DFT results

PBE0-1/3 predicts that AuGaS2 (space group I-42d) has a volume of 21.0 Å³ per atom.

GGA-PBEsol gives GaAl$_{4}$P$_{2}$As$_{3}$ (space group I$\bar{4}$m2, #119) an elastic constant C13 of 57.73 GPa, an elastic constant C33 of 116.4 GPa, an elastic constant C44 of 54.81 GPa, a Poisson's ratio (Hill average) of 0.266, a Vickers hardness (empirical estimate) of 6.463 GPa and a longitudinal speed of sound in a polycrystal of 6.170 km/s.

r²SCAN+D3(BJ) gives C8H6Se2 (space group P21/c) (on the lattice of C8H6S2) a calculated smallest direct gap of 2.496 eV.

HISS gives V2ReS4Se2 (space group P3m1) a largest spin moment on one atom of 1.331 μB.

SevenNet-l3i5 (machine-learned potential) predicts that Pd3In (space group Pm-3m) (+1.6% uniaxial strain along [111]) has an energy relative to the unstrained cell of 2.052 meV/atom and a uniaxial stress, positive in tension of 2.474 GPa.

MACE-MPA-0 (machine-learned potential) predicts that ScGaO$_{3}$ (space group P6$_{3}$/mmc, #194) has a formation energy of -2.62 eV per atom.

SCAN gives Y$_{2}$Sc$_{2}$BiSe$_{3}$ (space group Cmmm, #65) (on the lattice of Y2Sc2BiTe3) a calculated band gap of 0.00 eV.

r²SCAN predicts that Rb$_{2}$K$_{2}$ZnP$_{2}$ (space group R$\bar{3}$m, #166) (+1.2% uniaxial strain along [1-100]) has an energy relative to the unstrained cell of 0.362 meV/atom and a uniaxial stress, positive in tension of 0.289 GPa.

N12-SX gives Rb$_{2}$Al$_{2}$BiAsH$_{2}$ (space group Pm, #6) (-0.8% uniaxial strain along [010]) a calculated smallest direct gap of 2.022 eV.

GGA-PBEsol gives CaSeO3 (space group P21/c) (+0.75% biaxial strain in the (010) plane) a volume of 14.2 Å³ per atom.

rev-vdW-DF2 gives C$_{2}$H$_{9}$N$_{5}$S$_{7}$ (space group P$\bar{1}$, #2) (remark: doubtful: it includes the strain energy of another functional's geometry) a formation energy of 0.07 eV per atom.

r²SCAN predicts that SrCu$_{3}$Ge$_{4}$O$_{12}$ (space group Im$\bar{3}$, #204) (+2% biaxial strain in the (001) plane) has a net magnetic moment of 0.15 μB per atom.

GGA-PBEsol gives Co$_{2}$Al$_{3}$ (space group I4/mmm, #139) an elastic constant C13 of 125.1 GPa, an elastic constant C33 of 201.7 GPa, an elastic constant C44 of 130.7 GPa, a largest spin moment on one atom of 0.547 μB, a magnetocrystalline anisotropy (positive for an easy axis) of 0.009 meV/atom and a magnetocrystalline anisotropy per volume (positive for an easy axis) of 0.115 MJ/m³.

optPBE-vdW gives ZnInPTe (space group R3m) (remark: doubtful: the gap is so narrow that the bands may be inverted) a hole mass (harmonic mean over directions) of 0.095 m_e.

rev-vdW-DF2 gives WTa$_{3}$S$_{7}$Te (space group Pm, #6) a volume of 20.1 Å³ per atom.

TASK gives Ag$_{2}$HgSnS$_{2}$Te$_{2}$ (space group C2, #5) a calculated smallest direct gap of 0.490 eV.